formula & space group & functional & result \\
\hline
SrMg4S2O3 & Cm & r²SCAN & heat of formation -2.31 eV/atom \\
ordered In$_{0.75}$Ga$_{0.25}$As & Pmm2 & LDA & volume per atom 26.2 Å^3/atom \\